Calculated properties

With PBEsol on HSE06 geometries, we obtain for a Re-on-Al substitution (Re_Al) in 2H-aluminium nitride (charge -1, spin 5/2, about C3v symmetry, nucleus: Al with 4 N at 1.85 to 1.90 Å, 3.02 Å from the atom with the most spin, mean of 9 alike) (remark: the isotropic part lacks core polarization) an isotropic ²⁷Al hyperfine coupling a of 4.76 MHz and an axial ²⁷Al hyperfine coupling b (A∥ = a + 2b) of -0.45 MHz.